Computed values

Formula  Symmetry  Case  Functional  Remark  Result
rhombohedral copper aluminum gallium oxide (CuAl<sub>4</sub>GaO<sub>8</sub>)  R3m, rhombohedral  -  DFT-HSE06  -  lattice parameter a 5.683 Å; c-axis lattice parameter 14.15 Å; theoretical density 4.647 g/cm3; average nearest-neighbor distance 1.863 Å
orthorhombic lanthanum gold selenide (LaAuSe<sub>2</sub>)  Pnnm, orthorhombic  -3% (010) biaxial strain  optB88-vdW  -  total energy per atom referenced to zero strain 5.292 meV per atom; average in-plane normal stress (+ tensile, − compressive) -0.990 GPa
triclinic Mg<sub>4</sub>SnGe<sub>3</sub>N<sub>8</sub>  P1, triclinic  -  DFT-PBEsol  -  static dielectric constant ε<sub>0</sub> 9.6
tetragonal CoMoCu intermetallic  P4/nmm, tetragonal  -  DFT-PBEsol  -  formation enthalpy 0.15 eV atom⁻¹
monoclinic indium tantalum niobium oxide (In<sub>2</sub>TaNbO<sub>8</sub>)  P2, monoclinic  -  DFT-HSE06  -  V/N 12.0 Å³ per atom
CoMn8  I4/mmm  on the lattice of CoNi8  PBEsol+DMFT  -  maximum long-time d-shell magnetic moment in the paramagnetic phase 0.663 μ_B; largest instantaneous d-shell magnetic moment 2.145 μ_B; mass enhancement m*/m 1.791
orthorhombic W<sub>2</sub>Mo<sub>3</sub> intermetallic  Fmmm, orthorhombic  -  r2SCAN+SOC  -  calculated band gap 0.00 eV
hexagonal nickel germanide (Ni<sub>2</sub>Ge)  P6<sub>3</sub>/mmc, hexagonal  +1% (0001) biaxial strain  MS-PBEl  -  V/N 11.6 Å³ per atom
tetragonal Ca<sub>4</sub>AsBiO  I4mm, tetragonal  -  DFT-HSE06  doubtful: it includes the strain energy of another functional's geometry  formation enthalpy -1.72 eV atom⁻¹
trigonal Zr<sub>3</sub>SeTe<sub>5</sub>  P3m1, trigonal  -  HSE06+D3(BJ)  -  V/N 27.1 Å³ per atom
tetragonal PtPd<sub>2</sub>Au intermetallic  P4/mmm, tetragonal  -  EAM (force field)  -  elastic stiffness constant C<sub>44</sub> 63.68 GPa; ν (Hill average) 0.396; polycrystalline longitudinal sound velocity 4.106 km/s; aggregate shear-wave velocity V<sub>S</sub> 1.705 km/s; θ<sub>D</sub> from the mean sound velocity 231.8 K
tetragonal hafnium titanium nickel germanide (HfTiNi<sub>2</sub>Ge<sub>4</sub>)  P4mm, tetragonal  at 10 gigapascals  DFT-r2SCAN  -  softest optical mode frequency at q = 0 (negative if unstable) 106.8 cm-1